| crystal | system | theory | remark | infrared intensity per cell of a single line as high as the gain peak [km/mol] |
|---|---|---|---|---|
| hydroxylated α-Al2O3(0001) surface with 15.3 bridging OH groups per nm² | gain peak (mostly the O-H stretch of hydrogen-bonded OH bonded to two Al) in the infrared difference spectrum (after less before, reacting groups only, field normal to the surface, 20 cm-1 line width) of the step O-SiMe3* + Al2Me6 → O-Al2Me5* + SiMe4 (earlier: SiMe3(NMe2) binds at O-H and loses NMe2 as HNMe2), computational cell 1.4 nm² in area | r2SCAN+rVV10 | not checked against measurements; the product may have lower forms | 180 |
| α-cristobalite SiO2(101) with 4.9 single silanols per nm² | gain peak (mostly the antisymmetric N-C stretch of CH3 bonded to N; the lower in wavenumber of 2 such) in the infrared difference spectrum (after less before, reacting groups only, field normal to the surface, 20 cm-1 line width) of the step O-H* + HfCp(NMe2)3 → O-Hf(NMe2)3* + CpH, 1.6 nm² cell | r2SCAN+rVV10 | not checked against measurements; the product may have lower forms | 12 |